Computed values

| compound | system | method | remark | result |
|---|---|---|---|---|
| amorphous In-Ga-Zn oxide (In:Ga:Zn = 1:3:6) | Zn atom (bonded to 4 O at 1.92 to 2.04 Å), defect-free, quenched sample 8 | DFT (r2SCAN) | such values missed their lab check; a learned potential made the glass | ⁶⁷Zn quadrupolar coupling constant C_Q -17.3 MHz; η (EFG) 0.72 |
| gaseous Bi(OMe) | name: methoxobismuth | binary-encounter-Bethe (BEB) theory on G0W0 levels//ωB97X-D3(BJ) | not checked against measurements | total electron ionization cross section at 8 eV 0.0164 Å²; total electron ionization cross section at 10 eV 0.634 Å²; total electron ionization cross section at 12 eV 1.53 Å²; total electron ionization cross section at 15 eV 2.81 Å²; total electron ionization cross section at 20 eV 5.00 Å²; total electron ionization cross section at 30 eV 7.83 Å² |